Calculated properties

crystal, symmetry, theory, result
orthorhombic AlGa2N3 (010) surface, Imm2, band alignment in G0W0 (on r2SCAN's bands), quasiparticle ionisation energy (IE) from G_0W_0 7.34 eV; electron affinity χ of the lowest-energy surface from G_0W_0 3.11 eV
CuAu-ordered InAlAs2, P-4m2, r²SCAN, average volume per atom 25.5 A^3/atom
monoclinic Sc2GeS4, P21/m, r2SCAN+rVV10, heat of formation -1.59 eV per atom
orthorhombic InCsH4 (001) surface, Pnma, r²SCAN, surface energy σ 0.10 J/m²
trigonal Ag2GeF6, P321, HSE06, magnetic moment 0.00 Bohr magnetons per atom
hexagonal GeSi2N4, P63/m, r²SCAN, heat of formation -0.89 eV per atom
CuTaO3, R-3c, PBEsol, calculated density 8.90 g/cm3; decomposition energy (negative if stable) 87 meV/atom
rhombohedral Ga3Al2O10As (0001) surface, R-3, r2SCAN+rVV10, ionisation potential from a semi-local functional 9.66 eV; electron affinity (semilocal DFT) 7.00 eV